Compound; System; Theory; Remark; Result
N vacancy close to the GaN(0001)/HfO2 interface; 6.2 Å into the GaN from interface 2, the N face, (000-1), of GaN against HfO2, at a site bonded to 4 Ga; HSE06 hybrid DFT; one site in one model; "net spin moment (charge state +2) 1 μB; shortest distance across the vacancy, Ga-Ga (charge state +2) 3.47 Å; largest Hirshfeld spin of one atom, on Ga (charge state +2) 0.16 μB"
near-interface oxygen vacancy in a-Y2O3/a-SiO2; 1.3 Å into the amorphous SiO2 from interface 1, at a site bonded to 2 Si + 1 Y; HSE06 hybrid DFT; one site in one model; "net spin moment (charge state +2) 0.00 μB; shortest distance across the vacancy, Si-Y (charge state +2) 3.35 Å"
O vacancy decorated with 2 F atoms near the (001) interface of monoclinic HfO2 on amorphous SiO2; 1.5 Å into the monoclinic HfO2 from interface 1; HSE06 hybrid DFT; one site in one model; "net spin moment (charge state -1) 1 μB; largest Hirshfeld spin of one atom, on Hf (charge state -1) 0.58 μB"
Si dangling bond backed by Si_2O, with added OH, in the interface region of Al2O3 on a Si(001) substrate; 0.6 Å into the Si from interface 1, the upper (001) face of Si against Al2O3; HSE06 hybrid DFT; one site in one model; net spin moment (charge state 0) 0.00 μB
In dangling bond (backed by two As and two O) with added Cl near the interface of Al2O3 on In-terminated InAs(001); 1.0 Å into the InAs from interface 1, the upper cation-terminated (001) face of InAs against Al2O3; HSE06 hybrid DFT; "one site in one model; the passivant also bonds to other atoms"; "net spin moment (charge state 0) 0.00 μB; length of the Cl atom's shortest bond, to In (charge state 0) 2.561 Å; intrinsic atomic orbital (IAO) charge of the Cl atom (charge state 0) -0.27 e"
an O vacancy with added 2 F near the interface of amorphous La2O3 on amorphous HfO2; 0.5 Å into the amorphous HfO2 from interface 1; HSE06 hybrid DFT; "one site in one model; its depth differs with its charge"; "net spin moment (charge state +4) 2 μB; largest Hirshfeld spin of one atom, on O (charge state +4) 0.69 μB"
H-decorated Ti_Si near the (001) Si–Si4O5N2 interface; 3.1 Å into the Si from interface 1; HSE06 hybrid DFT; one site in one model; "net spin moment (charge state 0) 1 μB; largest Hirshfeld spin of one atom, on Ti (charge state 0) 0.85 μB"
C vacancy with added 2 H near the interface of SiO2 on the polar faces of 4H-SiC; 3.8 Å into the 4H-SiC from interface 1, the Si face, (0001), of 4H-SiC against SiO2; HSE06 hybrid DFT; one site in one model; net spin moment (charge state +2) 0.00 μB
interstitial O near the a-Al2O3/a-In3GaZn2O8 interface; 6.2 Å into the amorphous In3GaZn2O8 from interface 2, bonded to 1 In + 2 O at charge +2, bonded to 2 In + 1 Zn at charge -2; HSE06 hybrid DFT; "one site in one model; the defect moves or rebonds away from this site; its depth differs with its charge"; "net spin moment (charge state -1) 1 μB; length of the O atom's shortest bond, to Zn (charge state -1) 2.020 Å; intrinsic atomic orbital (IAO) charge of the O atom (charge state -1) -0.95 e; largest Hirshfeld spin of one atom, on O (charge state -1) 0.81 μB"
N on O's site near the interface of amorphous Al2O3 on amorphous InGaZn4O7; 0.8 Å into the amorphous Al2O3 from interface 1, at a site bonded to 2 Al + 1 Zn; HSE06 hybrid DFT; one site in one model; "net spin moment (charge state 0) 1 μB; length of the N atom's shortest bond, to Al (charge state 0) 1.867 Å; intrinsic atomic orbital (IAO) charge of the N atom (charge state 0) -0.88 e; largest Hirshfeld spin of one atom, on N (charge state 0) 0.76 μB"
Zr substitutional at the S site of freestanding single-layer 2H-WS2; -; HSE06 hybrid DFT; such sites, shapes and spins missed their lab check; "net spin moment (charge +1) 1 μB; distance from the Zr atom to its nearest neighbour, S (charge +1) 2.67 Å; Bader charge of the Zr atom (charge +1) 1.42 e; net spin moment (charge 0) 0.0 μB; distance from the Zr atom to its nearest neighbour, W (charge 0) 2.74 Å; Bader charge of the Zr atom (charge 0) 1.34 e"
Ga vacancy (V_Ga) near the Al2O3/Ga-terminated GaAs(001) interface; 3.2 Å into the GaAs from interface 1, the upper cation-terminated (001) face of GaAs against Al2O3, at a site bonded to 4 As; HSE06 hybrid DFT; one site in one model; "net spin moment (charge state -2) 1 μB; shortest distance across the vacancy, As-As (charge state -2) 3.53 Å; largest Hirshfeld spin of one atom, on As (charge state -2) 0.45 μB"